Calculated properties

low-temperature La$_2$WO$_6$ | DFT (r2SCAN) | static dielectric constant ε$_0$: 35
Ca$_3$Al$_2$O$_6$ [I4/mmm] | r²SCANh | static dielectric constant ε$_0$: 15 [experiment: Ca3Al2O6 (Pa-3): static permittivity = 14.5 (ceramic, microwave frequency, sintered at 1425 C)]